The etch step (*Si)CH3 + *Si-H → *Si-*Si + CH4(g) (CH4 leaving, with a neighbour's H; once the site has reacted with 2 H2) on H-terminated 4H-SiC(000-1) (one H per surface C atom) (supercell cross-section 0.98 nm²) was studied in HSE06-D3(BJ)//r2SCAN+rVV10 (remark: r2SCAN+rVV10 missed its lab check on barriers; on the hexagonally stacked one of this polytype's two terraces), where its activation energy barrier equals 1.51 eV.
Within r2SCAN on HSE06 geometries, substitutional Rh on the In site in bixbyite indium sesquioxide (charge +2, spin 1, on the In site with 6 O at a mean 2.18 Å, about Ci symmetry, nucleus: In with 6 O at 2.10 to 2.39 Å, 3.37 Å from the atom with the most spin, mean of 2 alike) is found to have an e²Qq/h of ¹¹⁵In of -155 MHz and a Voronoi spin population of the atom of 0.007 electrons.
CH3O adsorbed on Ir(111) precovered with 2.9 PF3 per nm² (1.03 nm² cell) was studied in r2SCAN+rVV10//rev-vdW-DF2 (remark: the same calculation in rev-vdW-DF2 missed its lab check on clean surfaces), where its formation energy w.r.t. CH<sub>4</sub>(g) + H<sub>2</sub>O(g) + H<sub>2</sub>(g) equals 1.11 eV and its ΔΔE_ads vs. clean surface (positive = weaker binding) equals 0.02 eV.
the reaction MoO(acac)2(OH)* + H* → MoO(acac)2* + H2O* on Mo(111) (acac: acetylacetonate) was studied in optB88-vdW//rev-vdW-DF2 (remark: the same calculation in rev-vdW-DF2 missed its lab check; close to its periodic image, so may depend on the cell's size; the barrier may be far too high, as the path may not begin at the reactant's lowest pose; only an estimate, as no saddle converged), where its activation barrier from reactants adsorbed at infinite separation equals 2.74 eV.
Within HSE06 on r2SCAN geometries, a Ga atom (bonded to 4 O; 2.49 Å from the defect) at interstitial H (charge +1; as a hydroxyl; nearest metals Ga at 2.4 Å, Ga at 2.5 Å, Ga at 2.5 Å, Ga at 2.6 Å and In at 3.2 Å) in amorphous ternary oxide containing indium and gallium in a mole ratio of 1 to 1 (remark: such values missed their lab check; a learned potential made the glass) is found to have a ⁷¹Ga QCC (C_Q) of 17.1 MHz.
The complex formed by substitutional Nb on the Sn site and substitutional Zn on the Sn site in rutile tin(IV) oxide [P4<sub>2</sub>/mnm, no. 136] (charge +1, spin 1, about C1 symmetry, nucleus: O with 2 Sn at 2.20 to 2.21 Å and 1 Zn at 2.22 Å, 2.88 Å from the atom with the most spin) was studied in r2SCAN on HSE06 geometries (remark: in a test radical the isotropic part was over 25% off the all-electron value), where its isotropic hyperfine parameter a for ¹⁷O equals -48.3 MHz and its anisotropic ¹⁷O hyperfine coupling constant b (A∥ = a + 2b) equals -59.4 MHz.
Substitutional Mn on the In site in zinc-blende indium monoarsenide (defect charge -1, spin moment 5 μ<sub>B</sub>, concentration 1·10²⁰ cm⁻³, neglecting scattering by free electrons and holes) was studied in HSE06 (partly with r2SCAN force constants) + T-matrix and Boltzmann transport (remark: the same calculation in r2SCAN missed its lab check on dopants that give free carriers; leaves out scattering by the defect's spin or reorientation; the change in the bonds probably reaches beyond the atoms calculated), where its avg. phonon-defect scattering rate (ΔM only, f = 0.5 THz) equals 0.015 ns⁻¹, its avg. phonon-defect scattering rate (ΔM only, f = 1 THz) equals 0.33 ns⁻¹, its avg. phonon-defect scattering rate (ΔM only, f = 1.5 THz) equals 3.8 ns⁻¹ and its avg. phonon-defect scattering rate (ΔM only, f = 2 THz) equals 22 ns⁻¹.
The recoil ejection of GeCl from the surface of clean Ge(100)-p(2×2) buckled-dimer surface after addition of 3.1 HCl per nm² (6.964 eV center-of-mass recoil of GeCl along the outward normal, with its Ge atom 2.03 Å below the highest atom and 3 Ge-Ge bonds to the substrate, cell area 1.28 nm², T = 0 K, one trajectory) was studied in r2SCAN molecular dynamics, where its max. GeCl restoring force equals 3.49 eV/Å, its upward displacement of the GeCl at maximum restoring force equals 0.970 Å, its polar ejection angle θ of GeCl at the moment of escape equals 34 deg, its tangential translational energy of the GeCl fragment as it breaks free of the surface equals 0.28 eV, its internal kinetic energy E<sub>kin</sub>,int of GeCl on clearing the surface equals 0.10 eV and its slab kinetic energy as GeCl clears the surface equals 0.47 eV.
Within LAK with a full core hole on r2SCAN geometries, an O atom (neighbours Ga at 1.85 Å (which has 5 O), Ga at 1.90 Å (3 O), Zn at 1.97 Å (5 O); 3.24 Å from the defect) at an O vacancy (charge 0; the missing O was bonded to 3 Ga; nearest metals Ga at 1.5 Å, Ga at 1.7 Å, Ga at 2.9 Å, Ga at 3.0 Å and Zn at 3.5 Å) in amorphous ternary oxide containing gallium and zinc in a mole ratio of 5 to 1 (remark: such values missed their lab check; a learned potential made the glass) is found to have a ΔE<sub>onset</sub> (O K-edge XAS, relative to the same atom without the defect) of -0.34 eV and a shift of the intensity-weighted mean energy of the O K-edge absorption vs. the same atom with the defect absent of 0.14 eV.
The etch step *Ge + *OH + HCl(g) → *Ge-Cl + H2O(g) (HCl turning OH into H2O; once the site has reacted with 1 HCl) on bare rutile GeO2(110) (1.07 nm² cell) was studied in transition-state theory on HSE06-D3(BJ)//r2SCAN+rVV10 (remark: not checked against measurements; sensitive to the slab's thickness; the products lie above the transition state), where its log10 of the reaction rate per free site in s⁻¹ from the gas phase at 1 Torr and 600 °C equals 4.6, its log₁₀ of the surface reaction rate constant k (s⁻¹) from the adsorbed state at 25 °C equals 10.9, its log₁₀ of the surface reaction rate constant k (s⁻¹) from the adsorbed state at 250 °C equals 11.4 and its log₁₀ of the surface reaction rate constant k (s⁻¹) from the adsorbed state at 600 °C equals 11.6.
Within ωB97M-V//r2SCAN+rVV10, RuCp2 adsorbed on hydroxylated α-Al2O3(0001), with 5.1 terminal OH and 5.1 bridging OH per nm² (molecularly adsorbed at 0.73 per nm²) (remark: not checked against measurements; a bond of the surface opens) is found to have an adsorption energy, negative when adsorption is favourable of -0.99 eV.
the reaction Sc(N(CH3)2)3* → Sc(N(CH3)2)2* + N(CH3)2* on Al/Sc-terminated Al3Sc(111) precovered with 5.4 C2H5 per nm² (cell cross-section 2.03 nm^2) was studied in harmonic transition-state theory on RPBE//rev-vdW-DF2 (remark: the layer rearranges into a higher form than its reference, and a lower one may exist; may be too fast, as any rise to the separated fragments isn't counted; the reactant is unbound in this method, so this means little), where its lg(k<sub>fwd</sub>/s⁻¹) at 200 °C equals -20.2, its lg(k<sub>fwd</sub>/s⁻¹) at 300 °C equals -14.9 and its lg(k<sub>fwd</sub>/s⁻¹) at 400 °C equals -11.2.
The 13 O atoms (those within 4 Å of the defect) at interstitial H (charge -1; as H on metal; nearest metals Zn at 1.7 Å, Zn at 1.7 Å, Zn at 2.6 Å, Zn at 2.7 Å and Zn at 2.9 Å) in amorphous In-Zn oxide (In:Zn = 1:2) was studied in r²SCAN (remark: not checked against measurements; a learned potential made the glass; usually not the lowest form at this charge; includes a lasting rearrangement of the glass; without the cell's charged background, about 0.2 eV higher per unit of positive charge), where its site-averaged initial-state O 1s CLBE shift relative to the same sites without the defect equals -0.08 eV.
Within HSE06-D3(BJ)//r2SCAN+rVV10, the etch step ClF3(g) → ClF2 (on 3 La) + F (on 3 La), with the surface's La-O, La-O, La-O and O-O formed, and La-O parted (ClF3 breaking its Cl-F bond) on bare hexagonal La<sub>2</sub>O<sub>3</sub>(0001) (supercell cross-section 1.20 nm²) is found to have a calculated band gap of the thin slab before the reaction step, including surface states of 5.38 eV, a highest occupied level of the slab relative to the vacuum level before reaction of -6.45 eV and a vacuum-referenced lowest unoccupied eigenvalue of the slab prior to the step of -1.07 eV.
Within r²SCAN, a Zn atom (bonded to 4 O; 3.61 Å from the defect) (the lower in coupling of 2 such) at an O vacancy holding one H (charge -1; as H on metal; the missing O was bonded to 4 Zn; nearest metals Zn at 1.9 Å, Zn at 2.0 Å, Zn at 2.1 Å, Zn at 2.2 Å and Zn at 3.4 Å) in amorphous ternary oxide containing gallium and zinc in a mole ratio of 1 to 5 (remark: such values missed their lab check; a learned potential made the glass; it may ionize in a larger cell; metals trap two of the electrons, and in HSE06 such forms are almost never as stable as charge +1) is found to have a zinc-67 quadrupolar coupling C_Q of 18.2 MHz and an electric field gradient asymmetry parameter of 0.77.
P diffusion along the coincidence interface of Cu(111) with Ta-terminated WC-type TaN(0001) (matched at 4:3 surface cells, rotated by 30°, TaN strained by -0.6% and -0.6%) was studied in PBEsol (remark: the same calculation in r2SCAN missed its lab check; an idealized interface), where its activation enthalpy of diffusion in the [-101] direction, including any defect formation enthalpy equals 0.95 eV and its activation enthalpy of diffusion in the [1-21] direction, including any defect formation enthalpy equals 0.95 eV.
One CO2 molecule in amorphous As2Se3 (at one cell's lowest site, centred 3.07 Å from the nearest atom of the undisturbed glass, closest contact O to Se 3.29 Å) was studied in PBE0-D3(BJ) on r2SCAN+rVV10 geometries (remark: not checked against measurements; a learned potential made the glass), where its incorporation energy E<sub>inc</sub> (free-gas reference, negative means bound) equals -0.39 eV.
A loss peak (mostly the O-H stretch of hydrogen-bonded OH bonded to Hf and Si) in the infrared difference spectrum (after less before, reacting groups only, field normal to the surface, 20 cm-1 line width) of the step O-H* + O-Hf(OH)3* → (O)2Hf(OH)2* + H2O (earlier: HfCl4 binds at O-H and loses Cl as HCl, then H2O replaces the grafted group's Cl with OH, releasing HCl (three times)) on amorphous SiO2 with 4.1 OH per nm² (1.5 nm² cell) was studied in r2SCAN+rVV10 (remark: not checked against measurements; one small patch, and a learned potential made the glass; the product may have lower forms), where its IR intensity loss per cell (equivalent single line of the same peak height) equals 93 km/mol.
C_O with added H near the a-HfO<sub>2</sub>/a-InGaZnO<sub>4</sub> interface (depth in a-InGaZnO<sub>4</sub> = 3.7 Å, relative to interface 2) was studied in HSE06 (remark: one site in one model), where its net magnetic moment (spin only) in charge state +4 equals 1 Bohr magnetons and its largest atomic Hirshfeld spin population, on O, charge state +4 equals 0.24 Bohr magnetons.
Within HSE06 on r2SCAN geometries, an O atom (neighbours Ga at 1.87 Å (which has 4 O), Zn at 1.88 Å (3 O), In at 2.07 Å (5 O); 3.83 Å from the defect) at an O vacancy (charge 0; the missing O was bonded to 2 In, 1 Ga and 1 Zn; nearest metals In at 1.8 Å, Zn at 1.9 Å, In at 2.3 Å, Zn at 3.2 Å and Ga at 3.2 Å) in amorphous In-Ga-Zn oxide (In:Ga:Zn = 1:3:2) (remark: such values missed their lab check; a learned potential made the glass; includes a lasting rearrangement of the glass) is found to have a NQCC C_Q for ¹⁷O of 4.84 MHz and an electric field gradient asymmetry parameter of 0.06.
Within RPBE on rescaled rev-vdW-DF2 geometries, one iridium atom replacing a host atom 4.0 Å beneath the (111) face of ferromagnetic nickel (remark: the same calculation in rev-vdW-DF2 missed its lab check on pure metals) is found to have a substitution energy of Ir for Ni relative to solid Ir and ferromagnetic bulk Ni of 0.05 eV.
the gas-phase protolysis GeCl4 + CH3CH2OH → GeCl3OCH2CH3 + HCl was studied in ωB97M-V//ωB97X-D3(BJ), where its enthalpy of reaction at 298 K equals 13.5 kJ/mol, its reaction Gibbs free energy (T = 100 °C, p = 1 bar) equals 17.0 kJ/mol, its reaction Gibbs free energy (T = 200 °C, p = 1 bar) equals 18.6 kJ/mol, its reaction Gibbs free energy (T = 300 °C, p = 1 bar) equals 20.3 kJ/mol and its reaction Gibbs free energy (T = 400 °C, p = 1 bar) equals 22.0 kJ/mol.
Within r²SCAN, V_O near the interface of an amorphous Al<sub>2</sub>O<sub>3</sub> layer on bixbyite In<sub>2</sub>O<sub>3</sub>(001) (2.5 Å from interface 2 on the bixbyite In<sub>2</sub>O<sub>3</sub> side, site coordinated by 4 In) (remark: one site in one model; one charge is only metastable; the same calculation in HSE06 missed its lab check) is found to have an ε(+2/+1) relative to the valence band maximum of bixbyite In<sub>2</sub>O<sub>3</sub> of 1.89 eV and an ε(+1/0) relative to the valence band maximum of bixbyite In<sub>2</sub>O<sub>3</sub> of 2.03 eV.
Within PBE0-D3(BJ)/SMD//B3LYP-D4, the aqueous cleavage of the Si-O bond of Si(CH3)2-O in the ring Si(CH3)2O(SiH2O)3 (a cluster model of a low-k organosilicate) by acid hydrolysis with H3O⁺ (3 extra explicit H2O, [etchant] = 1 M, associative pathway) (remark: this method missed its lab check; a structure keeps a stray imaginary mode; probably too high, as the hydronium must stay beside the bond) is found to have a free energy of the adduct intermediate relative to the isolated reactants at 25 °C of 103.7 kJ/mol.